HISS run on Y8GaGe3Te4 [R-3m, rhombohedral], Te_Y× (next to 3 Ge and 3 Te), calculated in a cell of 32 atoms finished: density of states within about 0.4 eV of the Fermi level = 0.265 states/eV per atom
PBEsol run on Sr2PtZn3Ga4 [P-4m2], neutral Zn vacancy (4-fold site), 30-atom cell finished: density of states within about 0.4 eV of the Fermi level = 0.460 states/eV per atom
PBEsol run on ZrAgZn2 [P4/mmm, tetragonal] finished: density of states within about 0.4 eV of the Fermi level = 0.544 states/eV per atom
r2SCAN run on Y5Al3C4 [P4/mbm, tetragonal], B_C (next to 2 Al), 6.25% B doping finished: density of states within about 0.4 eV of the Fermi level = 0.268 states/eV per atom
PBEsol run on Fe6Co4PdNi [P2/m], neutral N interstitial, 24-atom cell finished: density of states within about 0.4 eV of the Fermi level = 0.962 states/eV per atom, spin polarisation near the Fermi level = -54.29 %, net spin moment of the cell = 45.55 μB, largest spin moment on one atom = 2.785 μB
BEEF-vdW run on Sr2CaNbO6 [P21/c, monoclinic], Vac_O× (site 1 of 3), calculated in a cell of 40 atoms finished: density of states within about 0.4 eV of the Fermi level = 0.772 states/eV per atom
r2SCAN run on iron [P6/mmm, hexagonal] finished: density of states within about 0.4 eV of the Fermi level = 0.867 states/eV per atom, spin polarisation near the Fermi level = -55.56 %, largest spin moment on one atom = 2.707 μB; vs experimental value: Fe (fcc, Fm-3m): ordered moment = 0.7 μB (for Fe, metastable fcc phase)
r2SCAN run on Cu3Ag2Zn [Cmmm, orthorhombic] finished: density of states within about 0.4 eV of the Fermi level = 0.270 states/eV per atom
vdW-DF2 run on Co2Ni3Si10 [I4/mmm, tetragonal], Sb_Si (site 3 of 3), 5% Sb doping finished: density of states within about 0.4 eV of the Fermi level = 0.302 states/eV per atom
HSE06 run on Mg2Hf2Pt3 [R3m, rhombohedral], Pb_Mg (13-fold site), 1-in-8 replacement finished: density of states within about 0.4 eV of the Fermi level = 0.276 states/eV per atom
mBEEF run on η2-AlCu [C2/m], Hg substituting for Al (next to 3 Al and 8 Cu), 10% Hg finished: density of states within about 0.4 eV of the Fermi level = 0.218 states/eV per atom
HSE06 run on Mg14YSc [P4/mmm, tetragonal] finished: density of states within about 0.4 eV of the Fermi level = 0.421 states/eV per atom